Calculated properties

Q: What does r2SCAN+rVV10 give for the reaction N (adatom) + Si (top layer) → N (top layer) + Si (adatom) (an adatom's exchange into the top layer) on clean Si(001)-2×1, strained by +1.5% in its plane (2.44 nm² cell) (remark: its electronic state is in doubt)?
A: The zero-point correction to the activation barrier is -0.04 eV.